Computed values

With BLYP, we obtain for Cs2 F6 Hf1 [P3̄m1] a ΔH_f of -3.55 eV per atom.